Compound & System & Theory & Remark & Distance from Bi to Si (the 3 nearest Si) [Å] & Stretching force constant between Bi and Si (the 3 nearest Si) [eV/Å²] & Distance from Bi to Si (the 4th nearest Si) [Å] & Stretching force constant between Bi and Si (the 4th nearest Si) [eV/Å²] \\
\hline
4H-SiC & Bi on the C site (Bi$_\text{C}$), polytype: 4H, site: C (hexagonal), charge: +1 e & DFT-PBEsol & from a small supercell, whose images affect the defect strongly & 2.34 & 17.7 & 2.36 & 16.0 \\